DFT results

## fluorinated monoclinic-phase ZrO₂(1̄11) in a rearranged configuration carrying F, with O atoms replaced at an areal density of 2.3 nm⁻², each by 2 F, lateral cell area of 1.33 nm²
r²SCAN+rVV10 results
remark: a rebuilt layer, which a real surface needn't reach; from a provisional projection
mean ICOHP of the intact back bonds to F before the modification (lifted surface Zr bonded to 3 F of the added atoms): -3.48 eV
mean ICOHP of the intact back bonds to F after the modification (lifted surface Zr bonded to 3 F of the added atoms): -3.71 eV